{"compound": "K3TaBi2O9", "space_group": "P4/mmm, #123", "method": "r2SCAN meta-GGA", "E_form [eV/atom]": -1.80}